Q: What does r2SCAN, from the optical spectrum give for In₃Ba₇O₂ in Cmmm, orthorhombic?
A: The Drude plasma energy ħω_p is 1.84 eV.

Q: What does DFT-r2SCAN give for the AlCu₂La₂(001) surface in Immm, orthorhombic?
A: The surface energy is 0.94 J/m².

Q: What does DFT-r2SCAN give for normal spinel Al₂MgO₄?
A: The total (electronic + ionic) dielectric constant is 7.9.
In the lab, it shows a static permittivity of 8.4 (spinel, single crystal, 298 K, at 1 MHz).

Q: What does a thermal average over PBEsol's bands (fitted to HSE06's) give for BaS₃ in P-42₁m, tetragonal?
A: The HSE06 conductivity effective mass of electrons is 0.738 mₑ.